We ran r2SCAN+rVV10 on C12H8CaN2O6 in P21/c and found that its nearest neighbours (C–H) is 1.08 Å, its nearest neighbours (C–O) is 1.26 Å, its nearest neighbours (O–N) is 1.30 Å, its nearest neighbours (C–C) is 1.37 Å and its nearest neighbours (Ca–O) is 2.32 Å.
We ran r2SCAN+rVV10 on Pb5Bi2Te8 in P-3m1 and found that its nearest neighbours (Bi–Te) is 3.08 Å and its nearest neighbours (Pb–Te) is 3.23 Å.
We ran DFT-r2SCAN on Na₄ZnP₆O₁₈·6H₂O in P1̄ and found that its nearest neighbours (H–O) is 0.97 Å, its nearest neighbours (P–O) is 1.48 Å, its nearest neighbours (Zn–O) is 2.06 Å and its nearest neighbours (Na–O) is 2.33 Å.
We ran r2SCAN+U on Sr₂MnGaO₅ in Ima2 and found that its nearest neighbours (Ga–O) is 1.84 Å, its nearest neighbours (Mn–O) is 1.92 Å and its nearest neighbours (Sr–O) is 2.45 Å.
We ran r2SCAN+rVV10 on KNaIrBr₆ in P312 and found that its nearest neighbours (Ir–Br) is 2.48 Å, its nearest neighbours (Na–Br) is 2.90 Å and its nearest neighbours (K–Br) is 3.19 Å.
When Ir₂ZnGa in P4/mmm is calculated with DFT-r2SCAN, the nearest neighbours (Ir–Ga) is 2.59 Å and the nearest neighbours (Ir–Zn) is 2.62 Å.
When Y₃In₂Ga₂ in C2/m is calculated with DFT-r2SCAN, the nearest neighbours (Ga–Ga) is 2.46 Å, the nearest neighbours (In–Ga) is 2.70 Å and the nearest neighbours (Y–Ga) is 3.03 Å.
We ran DFT-r2SCAN on Cu2Au5Zn in I4/mmm and found that its nearest neighbours (Au–Au) is 2.79 Å, its nearest neighbours (Au–Zn) is 2.79 Å and its nearest neighbours (Cu–Au) is 2.79 Å.
We ran DFT-r2SCAN on Ca4In3Ge in Pmm2 and found that its nearest neighbours (In–Ge) is 2.82 Å, its nearest neighbours (In–In) is 2.92 Å, its nearest neighbours (Ca–Ge) is 3.14 Å and its nearest neighbours (Ca–In) is 3.25 Å.
We ran DFT-r2SCAN on Rh2HfGa in Fm-3m and found that its nearest neighbours (Rh–Ga) is 2.71 Å and its nearest neighbours (Rh–Hf) is 2.71 Å.
We ran r2SCAN+rVV10 on C₁₆H₁₆FN₃O₄ in P1̄ and found that its nearest neighbours (H–O) is 1.00 Å, its nearest neighbours (H–N) is 1.01 Å, its nearest neighbours (C–H) is 1.08 Å, its nearest neighbours (C–N) is 1.31 Å, its nearest neighbours (C–O) is 1.34 Å and its nearest neighbours (C–F) is 1.35 Å.
We ran DFT-r2SCAN on Au₂CuIn in Pmmn and found that its nearest neighbours (Au–Cu) is 2.81 Å and its nearest neighbours (Au–In) is 2.83 Å.
We ran r2SCAN+rVV10 on C6H8ClNO in P21/c and found that its nearest neighbours (H–O) is 0.99 Å, its nearest neighbours (H–N) is 1.04 Å, its nearest neighbours (C–H) is 1.08 Å, its nearest neighbours (C–N) is 1.34 Å and its nearest neighbours (H–Cl) is 2.03 Å.
When Sn5GeCl12 in C2/m is calculated with r2SCAN+rVV10, the nearest neighbours (Ge–Cl) is 2.70 Å and the nearest neighbours (Sn–Cl) is 2.83 Å.
We ran r2SCAN+rVV10 on C₁₀H₁₁ClN₂O₂S in P1̄ and found that its nearest neighbours (C–Cl) is 1.74 Å.
When W₂RuB₂ in P4/mnc is calculated with DFT-r2SCAN, the nearest neighbours (B–B) is 1.87 Å, the nearest neighbours (W–B) is 2.30 Å and the nearest neighbours (Ru–B) is 2.38 Å.
We ran DFT-r2SCAN on Ca₅Al in Pnma and found that its nearest neighbours (Ca–Al) is 3.14 Å.
We ran DFT-r2SCAN on Mn₅Ru in C2/m and found that its nearest neighbours (Mn–Mn) is 2.60 Å and its nearest neighbours (Mn–Ru) is 2.64 Å.
We ran r2SCAN+rVV10 on K₃CePr₂Se₆ in C2/m and found that its nearest neighbours (Ce–Se) is 2.99 Å, its nearest neighbours (Pr–Se) is 3.00 Å and its nearest neighbours (K–Se) is 3.31 Å.
When Ca3Cu4Al4 in I-43m is calculated with DFT-r2SCAN, the nearest neighbours (Cu–Al) is 2.38 Å and the nearest neighbours (Ca–Cu) is 3.12 Å.
When Ca₃TmSb₃ in Cc is calculated with r2SCAN+rVV10, the nearest neighbours (Tm–Sb) is 3.05 Å and the nearest neighbours (Ca–Sb) is 3.10 Å.
We ran DFT-r2SCAN on La₂YGa₂ in P4/mbm and found that its nearest neighbours (Ga–Ga) is 2.64 Å, its nearest neighbours (Y–Ga) is 3.14 Å and its nearest neighbours (La–Ga) is 3.29 Å.
We ran DFT-r2SCAN on ZnSc3N2 in P63/mmc and found that its nearest neighbours (Sc–N) is 2.20 Å and its nearest neighbours (Zn–Sc) is 2.98 Å.
When Pd₂BiAs in P2₁/c is calculated with DFT-r2SCAN, the nearest neighbours (Pd–As) is 2.52 Å and the nearest neighbours (Pd–Bi) is 2.84 Å.
When TaSe₃ in Pmmn is calculated with r2SCAN+rVV10, the nearest neighbours (Ta–Se) is 2.58 Å.
We ran r2SCAN+rVV10 on Na₄NpSe₅ in I4/m and found that its nearest neighbours (Np–Se) is 2.66 Å and its nearest neighbours (Na–Se) is 2.88 Å.
When Ca₅As₂ in P1̄ is calculated with r2SCAN+rVV10, the nearest neighbours (Ca–As) is 2.95 Å.
We ran DFT-r2SCAN on La2MgCu4Zn3 in P-4m2 and found that its nearest neighbours (Cu–Zn) is 2.45 Å, its nearest neighbours (Mg–Cu) is 2.62 Å and its nearest neighbours (La–Zn) is 3.22 Å.
When K₃YNp₂Te₆ in C2/m is calculated with r2SCAN+rVV10, the nearest neighbours (Y–Te) is 3.11 Å, the nearest neighbours (Np–Te) is 3.17 Å and the nearest neighbours (K–Te) is 3.48 Å.
We ran DFT-r2SCAN on La3Ni2Cu4 in C2/m and found that its nearest neighbours (Ni–Cu) is 2.43 Å and its nearest neighbours (La–Ni) is 3.08 Å.
When Sc5Ir2In4 in Pbam is calculated with DFT-r2SCAN, the nearest neighbours (Sc–Ir) is 2.64 Å, the nearest neighbours (Ir–In) is 2.89 Å and the nearest neighbours (Sc–In) is 3.05 Å.
We ran r2SCAN+rVV10 on Sr3PbBr8 in C222 and found that its nearest neighbours (Sr–Br) is 3.02 Å and its nearest neighbours (Pb–Br) is 3.03 Å.